Computed values

Fe2Mo (space group P63/mmc, No. 194), (11-20) in-plane biaxial strain of -0.75%; MACE-MPA-0 (machine-learned potential); E(ε) − E(0): 1.804 meV atom⁻¹; average in-plane stress (tensile positive): -3.220 GPa